When O vacancy in a-Ga2O3 (mean over 4 sites with 4 Ga around the O site) is calculated with HSE06 (remark: a learned potential made the glass; probably too shallow; leaves out levels buried in the valence band), the filled Kohn-Sham defect level relative to the conduction band minimum (charge 0) is -2.08 eV.
We ran HSE06 on the V_O+H complex in a-GaZnO with Ga:Zn = 2:1 (mean over 8 sites with 3 Ga around the site) (remark: a learned potential made the glass; not checked against measurements; leaves out levels buried in the valence band; some of its traps are shallow in r2SCAN, and may ionise in a larger cell) and found that its filled Kohn-Sham defect level relative to the conduction band minimum (charge -1) is -1.87 eV.
When one H substituting for O in amorphous In-Ga-Zn oxide (In:Ga:Zn = 1:3:2) (mean over sites) is calculated with HISS (remark: a learned potential made the glass; not checked against measurements; leaves out levels buried in the valence band, so may be too shallow; some of its traps are shallow in r2SCAN, and may ionise in a larger cell), the filled Kohn-Sham defect level relative to the conduction band minimum (charge -1) is -1.79 eV.
We ran HSE06 on one H substituting for O in amorphous In-Ga-Zn oxide (In:Ga:Zn = 1:1:2) (mean over sites) (remark: a learned potential made the glass; not checked against measurements; leaves out levels buried in the valence band, so may be too shallow; some of its traps are shallow in r2SCAN, and may ionise in a larger cell) and found that its filled Kohn-Sham defect level relative to the conduction band minimum (charge -1) is -0.92 eV.
When a-In-Ga-Zn-O (In:Ga:Zn = 3:1:2) containing an H_i defect (mean over sites) is calculated with DD-PBE0 (remark: a learned potential made the glass; not checked against measurements; leaves out levels buried in the valence band, so may be too shallow; some of its traps are shallow in r2SCAN, and may ionise in a larger cell), the filled Kohn-Sham defect level relative to the conduction band minimum (charge -1, as a hydroxyl beside two trapped electrons) is -1.27 eV.
When oxygen vacancy in amorphous In–Ga–Zn–O (In:Ga:Zn = 4:2:3) (mean over sites) is calculated with HSE06 (relaxed in HSE06) (remark: a learned potential made the glass; probably too shallow; leaves out levels buried in the valence band, so may be too shallow; some of its traps are shallow in r2SCAN, and may ionise in a larger cell), the filled Kohn-Sham defect level relative to the conduction band minimum (charge 0) is -1.19 eV.
We ran HSE06 on oxygen vacancy in amorphous In–Ga–Zn–O (In:Ga:Zn = 2:1:1) (mean over 6 sites with 3 In + 1 Zn around the O site) (remark: a learned potential made the glass; probably too shallow; leaves out levels buried in the valence band; some of its traps are shallow in r2SCAN, and may ionise in a larger cell) and found that its filled Kohn-Sham defect level relative to the conduction band minimum (charge 0) is -1.04 eV.
We ran DD-PBE0 on the V_O+H complex in a-InZnO with In:Zn = 1:3 (mean over sites) (remark: a learned potential made the glass; not checked against measurements; leaves out levels buried in the valence band, so may be too shallow; some of its traps are shallow in r2SCAN, and may ionise in a larger cell) and found that its filled Kohn-Sham defect level relative to the conduction band minimum (charge -1) is -1.22 eV.
We ran DD-PBE0 on the V_O+H complex in a-InZnO with In:Zn = 1:5 (mean over sites) (remark: a learned potential made the glass; not checked against measurements; leaves out levels buried in the valence band, so may be too shallow; some of its traps are shallow in r2SCAN, and may ionise in a larger cell) and found that its filled Kohn-Sham defect level relative to the conduction band minimum (charge -1) is -1.10 eV.
When O vacancy in a-InGaZnO4 (mean over 5 sites with 1 In + 3 Zn around the O site) is calculated with HSE06 (remark: a learned potential made the glass; probably too shallow; leaves out levels buried in the valence band; some of its traps are shallow in r2SCAN, and may ionise in a larger cell), the filled Kohn-Sham defect level relative to the conduction band minimum (charge 0) is -1.05 eV.
We ran HSE06 on the V_O+H complex in a-GaZnO with Ga:Zn = 5:1 (mean over 5 sites with 2 Ga + 1 Zn around the site) (remark: a learned potential made the glass; not checked against measurements; leaves out levels buried in the valence band) and found that its filled Kohn-Sham defect level relative to the conduction band minimum (charge -1) is -2.03 eV.
We ran r2SCAN on interstitial H in amorphous In-Ga-Zn oxide (In:Ga:Zn = 4:1:1) (mean over sites) (remark: a learned potential made the glass; not checked against measurements; leaves out levels buried in the valence band, so may be too shallow; some of its traps are shallow in r2SCAN, and may ionise in a larger cell) and found that its filled Kohn-Sham defect level relative to the conduction band minimum (charge -1, as a hydroxyl beside two trapped electrons) is -0.17 eV.
When a-In-Ga-Zn-O (In:Ga:Zn = 10:1:1) containing an H_i defect (mean over sites) is calculated with HSE06 (relaxed in HSE06) (remark: a learned potential made the glass; not checked against measurements; leaves out levels buried in the valence band, so may be too shallow; some of its traps are shallow in r2SCAN, and may ionise in a larger cell), the filled Kohn-Sham defect level relative to the conduction band minimum (charge -1, as a hydroxyl beside two trapped electrons) is -0.71 eV.
We ran HSE06 on the V_O+H complex in a-InZnO with In:Zn = 1:2 (mean over 3 sites with 4 Zn around the site) (remark: a learned potential made the glass; not checked against measurements; leaves out levels buried in the valence band; some of its traps are shallow in r2SCAN, and may ionise in a larger cell) and found that its filled Kohn-Sham defect level relative to the conduction band minimum (charge -1) is -0.46 eV.
When the V_O+H complex in a-InGaO with In:Ga = 1:1 (mean over sites) is calculated with DD-PBE0 (remark: a learned potential made the glass; not checked against measurements; leaves out levels buried in the valence band, so may be too shallow; some of its traps are shallow in r2SCAN, and may ionise in a larger cell), the filled Kohn-Sham defect level relative to the conduction band minimum (charge -1) is -1.87 eV.
We ran DD-PBE0 on interstitial H in amorphous In2O3 (mean over sites) (remark: a learned potential made the glass; not checked against measurements; leaves out levels buried in the valence band, so may be too shallow; some of its traps are shallow in r2SCAN, and may ionise in a larger cell) and found that its filled Kohn-Sham defect level relative to the conduction band minimum (charge -1, as a hydroxyl beside two trapped electrons) is -1.07 eV.